Calculated properties

LAK + Landauer transport run on O at the Σ13 (510)[001] symmetric tilt grain boundary in bcc W, interstitial, 3.91 solute atoms per nm² (remark: the same calculation in r2SCAN missed its lab check on pure metals' clean boundaries; may not be converged) finished: increase in resistance-area product over the clean boundary = 0.928 fΩ m², RA = 1.79 fΩ m², mean probability of electron backscattering at the interface = 58.1 %, area-normalised Landauer conductance, G/A = 0.3256 ×10¹⁵ S/m²
PBE0-D3(BJ)//ωB97X-D3(BJ) run on gas-phase dissociative ionization e⁻ + LaH(NEtMe)2 → LaH(NEtMe)⁺ (rearranged) + NEtMe + 2 e⁻ (remark: not checked against measurements) finished: thermodynamic energy threshold E_thr at 0 K = 8.37 eV
PBEsol run on a single Co adatom on graphene under 3% of biaxial tension (remark: the same calculation in r2SCAN+rVV10 missed its lab check on metal adatoms) finished: adsorption energy relative to the free atom (negative = bound) = -2.141 eV
ωB97M-V//r²SCAN+rVV10 run on surface-fluorinated bixbyite Y2O3(111) (F coverage: 3.1 atoms/nm²), reaction Y* + 3 F* + H2(g) → Y vacancy + YHF2(g) + HF(g) at a top Y atom (originally bonded to 3 O and 3 F), surface unit cell of 1.94 nm² (remark: r2SCAN+rVV10 missed its lab check on which materials etch) finished: ΔE_overall per atom removed = 11.30 eV
ωB97X-D3(BJ) run on the transition state of the gas-phase ligand exchange GeCl(CH3)3 + Al(CH3)3 → Ge(CH3)4 + Al(CH3)2Cl, singlet path finished: bond-forming Al···Cl distance = 2.27 Å, Mayer bond order of the forming Al-Cl bond = 0.66
r²SCAN run on molybdenum phosphide (space group P-6m2), interstitial Ag (Ag_i) finished: q_Bader(Ag) = -0.53 e, local magnetic moment on Ag = 0 Bohr magnetons, trace of the relaxation volume tensor = 22.4 Å³, d_min(Ag-P) = 2.18 Å, d_min(Ag-Mo) = 2.60 Å
LAK on r²SCAN geometries run on a-In–Ga–Zn–O with cation ratio In:Ga:Zn = 1:2:1, Ga atom (bonded to 4 O; 3.83 Å from the defect) at an O vacancy holding two H (charge +2; as one H on metal and a hydroxyl; the missing O was bonded to 2 In, 1 Ga and 1 Zn; nearest metals Zn at 2.0 Å, In at 2.2 Å, In at 2.3 Å, Ga at 2.5 Å and In at 3.4 Å) (remark: such values missed their lab check; a learned potential made the glass) finished: gallium-71 quadrupolar coupling C_Q = 14.5 MHz
HSE06 run on h-boron nitride, N antisite on the B site next to Mg substituting for B (N_B–Mg_B), at the measured lattice, charge 0, spin 1/2, about C1 symmetry, nucleus: N with 3 N at 1.31 to 1.41 Å, part of the defect and with the most spin finished: a_iso(¹⁴N) = 45.5 MHz, ¹⁴N anisotropic hyperfine constant b (A∥ = a + 2b) = 29.6 MHz, ¹⁴N NQCC = -5.57 MHz, quadrupole asymmetry parameter = 0.28, ∫(ρ↑ − ρ↓) dV over the atom's Voronoi cell = 0.433 electrons, spin-up minus spin-down s occupation in the atom's PAW sphere = 0.021 electrons
r²SCAN ΔSCF on r²SCAN+rVV10 geometries run on pristine (101) facet of anatase TiO2, surface Ti atom (bonded to 5 O, and to Cl of the adsorbate; 0.8 Å below the adsorbate-free surface's top heavy atom; one of 3 alike) beside intact adsorbed ZrCl4, 0.86 nm⁻² coverage (remark: its lab check passed, but had no case like this; its calibration, in a metal, may not carry over; less sure, as electrons probably drifted into a level that the hole pulls down; less sure for a transition metal in a compound) finished: EB(Ti 2p3/2) (adsorbate-free surface E_vac = 0, calibrated to one experimental line) = 463.39 eV
ωB97M-V//r²SCAN+rVV10 run on monoclinic ZrO2(-111) ALD starting surface with 4.5 bridging hydroxyls (OH) per nm², reaction O-Zr(C5H5)(NMe2)2* + OH → O-Zr(C5H5)(NMe2)(OH)* + NMe2 (ligand's substitution by a radical; following O-H* + ZrCp(NMe2)3 → O-Zr(C5H5)(NMe2)2* + HNMe2; the grafted Zr is bonded to two O of the surface), surface cell area 1.33 nm² (remark: not checked against measurements) finished: reaction energy ΔE, separated reactants → separated products = -2.07 eV
r²SCAN+rVV10 run on bare (111)-oriented Rh, band of the symmetric C-H stretch of CH3 bonded to C (the higher in wavenumber of 2 such; one mode per cell) at the reacting site after the step ZnEt2 → ZnEt* + Et*, 1.0 nm² supercell (remark: not checked against measurements; the product may have lower forms) finished: out-of-plane IR intensity per cell = 0.2 km/mol
binary-encounter-Bethe (BEB) theory on G0W0 levels//ωB97X-D3(BJ) run on gaseous AlCl2(NSi2H6), name: dichloro(disilylamido)aluminium (remark: not checked against measurements) finished: energy of the electron-impact ionisation cross-section maximum = 66 eV
HSE06 run on hafnium orthosilicate (space group I4_1/amd), interstitial H next to La substituting for Hf (H_i–La_Hf), most stable geometry for each charge state (remark: the supercell may bias an open shell's anisotropy; a charge isn't stable at this strain; not checked against measurements) finished: defect level E(+2/+1) − Ev, (001) biaxial strain of +2% = 0.111 eV
HSE06 on r²SCAN geometries run on a-In–Ga–Zn–O with cation ratio In:Ga:Zn = 1:3:2, In atom (neighbours O at 2.09, 2.09, 2.14, 2.18 and 2.21 Å; nearest metal Ga at 3.25 Å; 2.48 Å from the defect) at interstitial H (charge +1; as a hydroxyl; nearest metals Zn at 2.4 Å, In at 2.5 Å, Zn at 2.6 Å, Ga at 2.8 Å and Zn at 3.5 Å) (remark: such values missed their lab check, which had only other elements; a learned potential made the glass) finished: ¹¹⁵In quadrupolar coupling constant C_Q = 238 MHz, η (EFG) = 0.07
r²SCAN+rVV10 run on pristine (-111) facet of m-HfO2, Cl atom (bonded to Si, and to Hf of the surface; Cl-Si 2.37 Å, Cl-surface Hf 2.70 Å; one of 2 alike) of intact adsorbed Si2Cl6, 0.76 nm⁻² coverage (remark: at best metastable, as a reacted form is lower) finished: height above the topmost non-hydrogen atom of the adsorbate-free surface = 1.7 Å
r²SCAN run on amorphous Ga-Zn oxide (Ga:Zn = 5:1), Ga atom (bonded to 4 O; 3.43 Å from the defect) at an O vacancy holding one H (charge -1; as H on metal; the missing O was bonded to 2 Ga and 1 Zn; nearest metals Ga at 1.6 Å, Ga at 1.6 Å, Zn at 2.3 Å, Ga at 2.9 Å and Ga at 3.1 Å) (remark: such values missed their lab check; a learned potential made the glass; metals trap two of the electrons; the sign means little, as η is near 1) finished: gallium-71 quadrupolar coupling C_Q = 11.5 MHz, η (EFG) = 0.93